* hexagonal GeSb4Te7 [P-3m1, #164]: rVV10 mean atomic volume 33.1 Å3/atom
* RuPtNiSi3 [R3m]: optB88-vdW density of states within about 0.2 eV of the Fermi energy 0.600 states/eV per atom
* Zr4TeSe3 [I4mm, #107]: rVV10 mean atomic volume 23.0 Å3/atom
* Sr2CdAu [Amm2, #38]: MS-B86bl (remark: doubtful: it includes the strain energy of another functional's geometry) formation energy -0.51 eV atom⁻¹
* W3MoS2Se6 [P3m1, #156], +1.5% biaxial strain parallel to (0001), zero out-of-plane strain: optPBE-vdW strain energy 6.091 meV atom⁻¹, average in-plane normal stress (+ tensile, − compressive) 3.146 GPa
* Na2Ag2Al [Immm]: HSE12s calculated energy band gap 0.00 eV
* LaYCN2O2 [P3m1, #156]: PBE0 calculated lowest direct band-gap energy E_dir 5.877 eV
* BaPtSnSi2 [I4mm, #107]: HSE06 mean atomic volume 22.0 Å3/atom